First-principles data

one O atom on unsupported pristine monolayer MoS<sub>2</sub> in the 1H phase, at the penetration transition state by r²SCAN+rVV10 (remark: bonds of the sheet break open) → perpendicular distance to the sheet mid-plane 0.79 Å, Bader charge q on the O atom -0.96 e, magnetic moment in the PAW sphere of O 0.00 μB, minimum interatomic distance d<sub>min</sub> between guest oxygen and the sheet's molybdenum 1.94 Å, greatest distance by which a membrane atom is displaced 0.74 Å, energy cost of deforming the sheet 2.92 eV
one Ti atom on free-standing monolayer h-BN with a four-atom hole (one N and its three neighbours), where it lands by r²SCAN+rVV10 (remark: this method missed its lab check) → perpendicular distance from the mid-plane of the sheet 0.00 Å
Cs atom adsorbed on free-standing graphene containing a divacancy with 4 O-for-C substitutions around its edge, at its adsorption site by r²SCAN+rVV10 (remark: this method missed its lab check) → perpendicular distance from the mid-plane of the sheet 2.29 Å
Ti atom adsorbed on free-standing graphene containing a divacancy with 4 O-for-C substitutions around its edge, at its adsorption site by r²SCAN+rVV10 (remark: this method missed its lab check) → perpendicular distance from the mid-plane of the sheet 0.84 Å
one Ni atom on free-standing pristine graphene, at 4% biaxial tension, transition state for permeation through the layer by r²SCAN+rVV10 → perpendicular distance from the mid-plane of the sheet 0.44 Å, Ni Bader charge 0.62 e, m<sub>Hirshfeld</sub>(Ni) 0.00 μ_B, spin moment of the whole cell (N↑ − N↓) 0 μ_B, minimum Ni–C separation 1.77 Å, ΔE<sub>def</sub>(sheet) 8.34 eV
one Cs atom on a free-standing pristine HfSe<sub>2</sub> monolayer with the octahedral 1T structure, at its adsorption site by r²SCAN+rVV10 (remark: this method missed its lab check) → perpendicular distance from the mid-plane of the sheet 4.26 Å
single Pd adatom on free-standing pristine monolayer 1H-MoS<sub>2</sub> under 6% biaxial tensile strain, transition state for permeation through the layer by r²SCAN+rVV10 → perpendicular distance from the mid-plane of the sheet 1.27 Å, Pd Bader charge 0.05 e, m<sub>Hirshfeld</sub>(Pd) 0.04 μ_B, spin moment of the whole cell (N↑ − N↓) 2 μ_B, minimum Pd–S separation 2.26 Å, minimum Pd–Mo separation 2.56 Å
isolated Y atom on suspended pristine bilayer SiO<sub>2</sub> (hexagonal), at the global minimum of the potential energy surface by r²SCAN+rVV10 → perpendicular distance from the mid-plane of the sheet 2.59 Å, Y Bader charge 1.54 e, m<sub>Hirshfeld</sub>(Y) 0.81 μ_B, spin moment of the whole cell (N↑ − N↓) 1 μ_B, minimum Y–O separation 2.27 Å, minimum Y–Si separation 3.07 Å
one Na atom on free-standing pristine graphene, at 6% biaxial tension, at its adsorption site by r²SCAN+rVV10 (remark: this method missed its lab check) → perpendicular distance from the mid-plane of the sheet 2.18 Å
one Cr atom on suspended single-layer 1T-HfS<sub>2</sub> with a closest-spaced pair of V_S, one per face, at its adsorption site by r²SCAN+rVV10 (remark: this method missed its lab check) → perpendicular distance from the mid-plane of the sheet 1.74 Å
one Nb atom on free-standing graphene with a single C vacancy, at the transition state for passing through by r²SCAN+rVV10 → perpendicular distance from the mid-plane of the sheet 0.35 Å, Nb Bader charge 1.70 e, m<sub>Hirshfeld</sub>(Nb) 0.75 μ_B, spin moment of the whole cell (N↑ − N↓) 1 μ_B, minimum Nb–C separation 1.90 Å, ΔE<sub>def</sub>(sheet) 4.05 eV
one Sc atom on free-standing pristine graphene, where it lands by r²SCAN+rVV10 (remark: this method missed its lab check) → perpendicular distance from the mid-plane of the sheet 1.96 Å
single Pd adatom on free-standing pristine monolayer 1H-WSe<sub>2</sub> under 6% biaxial tensile strain, at its adsorption site by r²SCAN+rVV10 (remark: this method missed its lab check) → perpendicular distance from the mid-plane of the sheet 2.75 Å
one Ga atom on free-standing 1L 1H-MoS<sub>2</sub> with a 21.8°-misoriented 5-7 tilt boundary with S-S bonds, transition state for permeation through the layer by r²SCAN+rVV10 → perpendicular distance from the mid-plane of the sheet 1.86 Å, Ga Bader charge 0.88 e, m<sub>Hirshfeld</sub>(Ga) 0.29 μ_B, spin moment of the whole cell (N↑ − N↓) 1 μ_B, minimum Ga–S separation 2.26 Å, minimum Ga–Mo separation 2.91 Å
single Li atom on freestanding graphene containing a C monovacancy at 2% biaxial tension, transition state for permeation through the layer by r²SCAN+rVV10 → perpendicular distance from the mid-plane of the sheet 0.07 Å, Li Bader charge 0.83 e, m<sub>Hirshfeld</sub>(Li) 0.16 μ_B, spin moment of the whole cell (N↑ − N↓) 3 μ_B, minimum Li–C separation 1.69 Å, ΔE<sub>def</sub>(sheet) 0.98 eV
Ru adatom on free-standing 1H-MoS<sub>2</sub> monolayer with a Mo monovacancy, at its adsorption site by r²SCAN+rVV10 (remark: this method missed its lab check) → perpendicular distance from the mid-plane of the sheet 2.35 Å
single Ir adatom on free-standing pristine monolayer 1H-MoS<sub>2</sub> under 2% biaxial tensile strain, transition state for permeation through the layer by r²SCAN+rVV10 → perpendicular distance from the mid-plane of the sheet 0.94 Å, Ir Bader charge 0.07 e, m<sub>Hirshfeld</sub>(Ir) 0.14 μ_B, spin moment of the whole cell (N↑ − N↓) 1 μ_B, minimum Ir–S separation 2.25 Å, minimum Ir–Mo separation 2.48 Å
one Zn atom on free-standing graphene with a four-atom vacancy (one C plus its three nearest neighbours removed) whose 6 rim atoms each carry one H, at its adsorption site by r²SCAN+rVV10 (remark: this method missed its lab check) → perpendicular distance from the mid-plane of the sheet 3.20 Å
Pb (single atom) / free-standing 1L h-BN with divacancy, transition state for permeation through the layer by r²SCAN+rVV10 → perpendicular distance from the mid-plane of the sheet 0.00 Å, Pb Bader charge 0.88 e, m<sub>Hirshfeld</sub>(Pb) 0.00 μ_B, spin moment of the whole cell (N↑ − N↓) 0 μ_B, minimum Pb–N separation 2.08 Å, minimum Pb–B separation 2.17 Å
one Ta atom on defect-free freestanding single-layer GaSe, transition state for permeation through the layer by r²SCAN+rVV10 (remark: the highest hop lies on one face, not in the crossing) → perpendicular distance from the mid-plane of the sheet 4.27 Å, Ta Bader charge 0.56 e, m<sub>Hirshfeld</sub>(Ta) 3.62 μ_B, spin moment of the whole cell (N↑ − N↓) 5 μ_B, minimum Ta–Se separation 2.59 Å, ΔE<sub>def</sub>(sheet) 0.32 eV
single Bi atom on unsupported graphene with a six-carbon hole (one ring) functionalized with F, one per rim atom on all 6 rim atoms, transition state for permeation through the layer by r²SCAN+rVV10 (remark: the highest hop lies on one face, not in the crossing) → perpendicular distance from the mid-plane of the sheet 3.27 Å, Bi Bader charge 0.48 e, m<sub>Hirshfeld</sub>(Bi) 2.30 μ_B, spin moment of the whole cell (N↑ − N↓) 3 μ_B, minimum Bi–F separation 2.27 Å, ΔE<sub>def</sub>(sheet) 1.66 eV
one Li adatom on freestanding perfect h-BN monolayer with the in-plane lattice expanded by 6% biaxially, transition state for permeation through the layer by r²SCAN+rVV10 → perpendicular distance from the mid-plane of the sheet 0.00 Å, Li Bader charge 0.83 e, m<sub>Hirshfeld</sub>(Li) 0.07 μ_B, spin moment of the whole cell (N↑ − N↓) 1 μ_B, minimum Li–N separation 1.69 Å, minimum Li–B separation 1.83 Å
isolated W atom on free-standing Stone-Wales-defected graphene, transition state for permeation through the layer by r²SCAN+rVV10 → perpendicular distance from the mid-plane of the sheet 0.12 Å, W Bader charge 1.71 e, m<sub>Hirshfeld</sub>(W) 0.87 μ_B, spin moment of the whole cell (N↑ − N↓) 2 μ_B, minimum W–C separation 1.94 Å, ΔE<sub>def</sub>(sheet) 9.05 eV
one Al atom on free-standing monolayer h-BN with a single B vacancy, at 6% biaxial tension, where it lands by r²SCAN+rVV10 (remark: this method missed its lab check) → perpendicular distance from the mid-plane of the sheet 0.00 Å
isolated magnesium atom on a free-standing hexagonal BN monolayer with a quadruple vacancy, formed by removing one B atom and the three atoms bonded to it, transition state for permeation through the layer by r²SCAN+rVV10 → perpendicular distance from the mid-plane of the sheet 0.00 Å, Mg Bader charge 1.62 e, m<sub>Hirshfeld</sub>(Mg) 0.28 μ_B, spin moment of the whole cell (N↑ − N↓) 2 μ_B, minimum Mg–B separation 2.32 Å, ΔE<sub>def</sub>(sheet) 0.40 eV
one Ru atom on defect-free freestanding single-layer InSe, transition state for permeation through the layer by r²SCAN+rVV10 → perpendicular distance from the mid-plane of the sheet 3.87 Å, Ru Bader charge 0.37 e, minimum Ru–Se separation 2.55 Å, ΔE<sub>def</sub>(sheet) 0.25 eV
single Cu atom on freestanding graphene containing a C monovacancy at 6% biaxial tension, at its adsorption site by r²SCAN+rVV10 (remark: this method missed its lab check) → perpendicular distance from the mid-plane of the sheet 0.62 Å
one Nb atom on defect-free freestanding single-layer InSe, at the global minimum of the potential energy surface by r²SCAN+rVV10 (remark: a lower state that displaces an atom of the sheet isn't counted) → perpendicular distance from the mid-plane of the sheet 0.00 Å, Nb Bader charge 0.58 e, m<sub>Hirshfeld</sub>(Nb) 2.07 μ_B, spin moment of the whole cell (N↑ − N↓) 3 μ_B, minimum Nb–In separation 2.73 Å, minimum Nb–Se separation 2.84 Å
single Ru atom on suspended graphene with one C vacancy and N substituted at all 3 rim sites, at its adsorption site by r²SCAN+rVV10 (remark: this method missed its lab check) → perpendicular distance from the mid-plane of the sheet 1.27 Å
one Ga atom on free-standing pristine monolayer 1H-MoSe2, where it lands by r²SCAN+rVV10 (remark: this method missed its lab check) → perpendicular distance from the mid-plane of the sheet 3.54 Å
one Cd atom on free-standing monolayer h-BN with a single B vacancy whose 3 rim atoms are replaced by O, at the transition state for passing through by r²SCAN+rVV10 → perpendicular distance from the mid-plane of the sheet 0.04 Å, Cd Bader charge 0.76 e, m<sub>Hirshfeld</sub>(Cd) 0.00 μ_B, spin moment of the whole cell (N↑ − N↓) 0 μ_B, minimum Cd–B separation 2.07 Å, minimum Cd–O separation 2.13 Å
one Sr atom on a free-standing pristine PtS<sub>2</sub> monolayer with the octahedral 1T structure, at the global minimum of the potential energy surface by r²SCAN+rVV10 → perpendicular distance from the mid-plane of the sheet 2.95 Å, Sr Bader charge 1.55 e, m<sub>Hirshfeld</sub>(Sr) 0.00 μ_B, spin moment of the whole cell (N↑ − N↓) 0 μ_B, minimum Sr–S separation 2.75 Å, minimum Sr–Pt separation 3.03 Å